Calculated properties

Crystal, System, Method, Remark, Enthalpy relative to the separated reactants at 298 K [kJ mol⁻¹]
the reactant complex of the gas-phase oxidative addition Ru(tmm)(CO)2 + PH3 → RuH(PH2)(tmm)(CO)2, singlet; tmm: trimethylenemethane, ωB97M-V//ωB97X-D3(BJ), not checked against measurements, -164.3
the reactant complex of the gas-phase protolysis TaH(NH2)2Cp2 + NH3 → Ta(NH2)3Cp2 + H2, singlet, PBE0-D3(BJ)//ωB97X-D3(BJ), not checked against measurements, -15.4
entrance-channel complex of the gas-phase MoO(NH₂)Cl₃ + NH₃ → MoO(NH₂)₂Cl₂ + HCl protolysis, multiplicity = 1, PW6B95-D3(BJ)//ωB97X-D3(BJ), not checked against measurements, -83.6
complex of SiCl₂(CH₃)₂ with AlH(CH₃)₂ formed when SiHCl₂CH₃ and Al(CH₃)₃ exchange ligands in the gas phase, multiplicity = 1, r²SCAN-D4//ωB97X-D3(BJ), not checked against measurements, -49.8
entrance-channel complex of the protolysis HfI₄(g) + CH₃CH(CH₃)OH(g) → Hf(CH₃CH(CH₃)O)I3(g) + HI(g), multiplicity = 1, ωB97M-V//ωB97X-D3(BJ), not checked against measurements, -89.5
exit-channel complex of the protolysis TaH₃Br₂(g) + H₂(g) → TaH₄Br(g) + HBr(g), multiplicity = 1, r²SCAN-D4//ωB97X-D3(BJ), not checked against measurements, 159.8
entrance-channel complex of the gas-phase In(CH₃)₃ + PH₃ → In(CH₃)₂(PH₂) + CH₄ protolysis, multiplicity = 1, r²SCAN-D4//ωB97X-D3(BJ), not checked against measurements, -30.6
reactant complex of the gas-phase reaction HfCpCl3 + Si(NH2)(OSiH3)3 → Hf(NHSi(OSiH3)3)CpCl2 + HCl, singlet; second reactant: a molecular model of an amino group on oxide; surface modeled: silicon oxynitride, ωB97M-V//ωB97X-D3(BJ), not checked against measurements, -99.5
reactant complex of the gas-phase protolysis SiH(N(CH3)2)(OH)2 + H2O → Si(N(CH3)2)(OH)3 + H2, multiplicity = 1, PBE0-D3(BJ)//ωB97X-D3(BJ), not checked against measurements, -30.7
the product complex of the gas-phase ligand exchange Hf(N(CH3)2)4 + Al(CH3)2Cl → Hf(N(CH3)2)3Cl + Al(N(CH3)2)(CH3)2, singlet, PBE0-D3(BJ)//ωB97X-D3(BJ), not checked against measurements, -208.1
pre-abstraction complex for TaI₅ + GeH₃ → TaI₄ + GeH₃I (gas phase), 2S+1 = 2, r²SCAN-D4//ωB97X-D3(BJ), not checked against measurements; strong spin-orbit coupling is left out, -20.1
complex of Al(CH₃)Cl₂ with Sn(CH₃)Cl₃ formed when Al(CH₃)₂Cl and SnCl₄ exchange ligands in the gas phase, multiplicity = 1, ωB97M-V//ωB97X-D3(BJ), not checked against measurements, -149.9
reactant complex of the gas-phase reaction Hf(N(CH3)2)3Cp + cyclo[NHSiH2NHSiH2] → Hf(NHSiH2NHSiH2(cyclo[CHCHCHCHCH]))(N(CH3)2)3, singlet; second reactant: a molecular model of a silazane ring of two Si; surface modeled: silicon nitride, r²SCAN-D4//ωB97X-D3(BJ), not checked against measurements; a structure keeps a stray imaginary mode, -39.4
reactant complex of the gas-phase oxidative addition Rh(hfac)(CO) + SiH2Cl2 → RhH(SiHCl2)(hfac)(CO), singlet; hfac: hexafluoroacetylacetonate, ωB97M-V//ωB97X-D3(BJ), not checked against measurements, -104.8
"reactant-side complex (gas-phase ligand exchange, YCl₃ + Zn(C₂H₅)₂ → Y(C₂H₅)Cl₂ + Zn(C₂H₅)Cl)", multiplicity = 1, PBE0-D3(BJ)//ωB97X-D3(BJ), not checked against measurements, -109.4
entrance-channel complex of the protolysis RhCl(PF₃)₂(g) + HN(CH₃)₂(g) → Rh(N(CH₃)₂)(PF₃)₂(g) + HCl(g), multiplicity = 1, PW6B95-D3(BJ)//ωB97X-D3(BJ), not checked against measurements, -160.0
the product complex of the gas-phase reaction Hf(CH3O)(MeCp)2(CH3) + HOSiH2OSiH2OH → Hf(OSiH2OSiH2OH)(MeCp)2(CH3) + CH3OH, singlet; path: proton relay through the neighboring OH; second reactant: a molecular model of a pair of neighbouring silanols; surface modeled: silica, r²SCAN-D4//ωB97X-D3(BJ), not checked against measurements, -66.6
the reactant complex of the gas-phase protolysis Sc(CH3O)2Cl + CH3OH → Sc(CH3O)3 + HCl, singlet, ωB97M-V//ωB97X-D3(BJ), not checked against measurements, -107.8
an intermediate of the gas-phase ligand exchange Mo(CH2CHCH2)4 + BH3 → MoH(CH2CHCH2)3 + BH2CH2CHCH2, "singlet, with both the old and the new bonds", PBE0-D3(BJ)//ωB97X-D3(BJ), not checked against measurements, -91.9
reactant complex of the gas-phase abstraction Ir(Me-amd)(CO)2 + NH2 → Ir(CH3NC(CH3)NCH2)(CO)2 + NH3, "doublet; Me-amd: N,N'-dimethylacetamidinate", ωB97M-V//ωB97X-D3(BJ), not checked against measurements, -42.8
the product complex of the gas-phase ligand exchange TiH3F + SiH4 → TiH4 + SiH3F, singlet, r²SCAN-D4//ωB97X-D3(BJ), not checked against measurements, 48.4
reactant complex of the gas-phase ligand exchange Cu(iPr-amd) + SiCl4 → CuCl + SiCl3N(C(CH3)(NCH(CH3)2))(CH(CH3)2), "singlet; iPr-amd: N,N'-diisopropylacetamidinate", PW6B95-D3(BJ)//ωB97X-D3(BJ), not checked against measurements, -57.6
entrance-channel complex of the gas-phase PtF₆ + H₂O₂ → Pt(OOH)F₅ + HF protolysis, spin multiplicity 3, r²SCAN-D4//ωB97X-D3(BJ), not checked against measurements; strong spin-orbit coupling is left out, -180.4
prereaction complex for gas-phase formation of Rh(C₂H₅)Cl₃I from RhCl₃ and CH₃CH₂I by oxidative addition (OA), multiplicity = 1, ωB97M-V//ωB97X-D3(BJ), not checked against measurements; a ground state's spin is unsure, -85.9
entrance-channel complex of the protolysis TaBr₅(g) + HN(CH₃)₂(g) → Ta(N(CH₃)₂)Br₄(g) + HBr(g), multiplicity = 1, PBE0-D3(BJ)//ωB97X-D3(BJ), not checked against measurements, -118.7
product complex of the gas-phase protonolysis Hf(N(CH₃)₂)4 + HCOOH → Hf(N(CH₃)₂)3(HCOO) + HN(CH₃)₂, multiplicity = 1, r²SCAN-D4//ωB97X-D3(BJ), not checked against measurements, -184.3
reactant complex of the gas-phase ligand exchange Pt(CH3)2(cod) + Al(CH3)2Cl → Pt(CH3)(cod)Cl + Al(CH3)3, "singlet; cod: 1,5-cyclooctadiene", PW6B95-D3(BJ)//ωB97X-D3(BJ), not checked against measurements, -73.8
intermediate of the gas-phase ligand exchange Rh(hfac)(CO)2 + Si2H6 → RhH(CO)2 + CF3C(O)CHC(CF3)OSiH2SiH3, "singlet, whose only reacting bonds are the old Rh-O and the new Rh-H; hfac: hexafluoroacetylacetonate", r²SCAN-D4//ωB97X-D3(BJ), not checked against measurements, -17.8
the reactant complex of the gas-phase abstraction Al(CH3CH(CH3)O)(CH3)2 + CF3 → Al(CH3CH(CH3)O)(CH2)(CH3) + CHF3, doublet, ωB97M-V//ωB97X-D3(BJ), not checked against measurements, -16.0
product complex of the gas-phase ligand exchange Rh(acac)(cod) + SiH3N(CH3)2 → Rh(N(CH3)2)(cod) + SiH3OC(CH3)(CHC(CH3)(O)), "singlet; acac: acetylacetonate, cod: 1,5-cyclooctadiene", r²SCAN-D4//ωB97X-D3(BJ), not checked against measurements, -29.8
entrance-channel complex of the protolysis TaBr₅(g) + (CH₃)₂NNH₂(g) → Ta(CH₃N(CH₃)NH)Br₄(g) + HBr(g), multiplicity = 1, ωB97M-V//ωB97X-D3(BJ), not checked against measurements, -114.4
product complex of the gas-phase silylation Rh(MeCp)(chd) + SiH4 → Rh(SiH3)(chd) + MeCpH, "singlet; MeCpH: 1-methylcyclopentadiene, chd: 1,3-cyclohexadiene", ωB97M-V//ωB97X-D3(BJ), not checked against measurements, 19.0